SrCaZnAs2 (Cmc21) was studied in r²SCAN+rVV10, where its Pugh's ratio B/G equals 1.53, its longitudinal elastic wave velocity (v_l) equals 4.55 km/s, its transverse sound velocity equals 2.69 km/s, its average elastic wave velocity v_m equals 2.98 km/s, its Debye temperature equals 305 K and its lower limit of lattice thermal conductivity equals 0.65 W m-1 K-1.
Within r²SCAN, hexagonal LaMnGe3 (P6_3/mmc) is found to have a real part of the dielectric constant at a wavelength of 633 nm of 3.0 and an imaginary part of the relative permittivity at 633 nm of 24.